Calculations on Y3Se2S2 in C2/m with MACE-MPA-0 (machine-learned potential) yield a shear modulus (Hill average) of 31.38 GPa, a Young's modulus (Hill average) of 77.27 GPa, a Poisson's ratio (Hill average) of 0.231, a longitudinal speed of sound in a polycrystal of 4.474 km/s, a transverse speed of sound in a polycrystal of 2.645 km/s and an elastic Debye temperature of 295.0 K.
With r²SCAN, we obtain for a (11-20) slab of SrPtSb in No. 187 (t_film = 6.8 Å) a work function of 3.78 eV.
Calculations on a (1 1 0) slab of zircon-type yttrium chromate(V) (t_film = 7.5 Å) with PBEsol yield a surface energy of 0.74 J/m2.
Calculations on a (1 0 0) slab of SrCaMgAsSb in No. 36 (t_film = 9.0 Å) with PBEsol yield an ionization potential of 3.72 eV.